thermal ALD of Ni2Si on Ni-terminated δ-Ni2Si(100) (axes b < a < c) from Ni(iPr-dad)2, then Si2H6 (doses: 10 Pa for 2 s then 100 Pa for 10 s, with 5 s purges, iPr-dad: 1,4-diisopropyl-1,4-diazabutadiene) was studied in a mean-field microkinetic model on rev-vdW-DF2 (worse than guessing on published processes) (remark: this model missed its lab check; growth from the precursor alone may be false; the model has no sink for the precursor's carbon, so any that stays limits growth; saturation is unsure, as dense layers rebuild the surface; no growth of Ni2Si, with solid C favoured; that may be false, as this functional puts deposition too far uphill; not yet steady), where its net growth per cycle (GPC) of Ni at 100 °C equals 0.00 atoms/nm² and its net growth per cycle (GPC) of Si at 100 °C equals 0.0059 atoms/nm².
NiSi2-on-NiSi2(111) thermal ALD (Si-terminated starting surface, Ni(CH2CHCH2)2 pulse, then SiH4 pulse, then H2 pulse) (doses: 10 Pa for 2 s then 100 Pa for 10 s then 100 Pa for 10 s, with 5 s purges) was studied in a mean-field microkinetic model on r2SCAN+rVV10//rev-vdW-DF2 (worse than guessing on published processes) (remark: this model missed its lab check; growth from the precursor alone may be false; the model has no sink for the precursor's carbon, so any that stays limits growth; saturation is unsure, as dense layers rebuild the surface; no growth of NiSi2, with solid C favoured; that may be false, as this functional puts deposition too far uphill), where its net growth per cycle (GPC) of Ni at 100 °C equals 0.00 atoms/nm² and its net growth per cycle (GPC) of Si at 100 °C equals 0.00 atoms/nm².
Within a mean-field microkinetic model on RPBE//rev-vdW-DF2 (worse than guessing on published processes), NiSi growth by thermal atomic layer deposition on (111)-oriented, Ni/Si-terminated NiSi with alternating exposures to Ni(N,N'-dimethylacetamidinato)2 (first) and SiH2I2 (second) (doses: 10 Pa for 2 s then 100 Pa for 10 s, with 5 s purges, Me-amd: N,N'-dimethylacetamidinate) (remark: this model missed its lab check; growth from the precursor alone may be false; the precursor already loosens a ligand as it lands; the model has no sink for the precursor's carbon, so any that stays limits growth; some by-products' volatility is assumed; no growth of NiSi, with solid C favoured; that may be false, as this functional puts deposition too far uphill; not yet steady) is found to have a net growth per cycle (GPC) of Ni at 200 °C of 0.031 atoms/nm² and a net growth per cycle (GPC) of Si at 200 °C of 0.00 atoms/nm².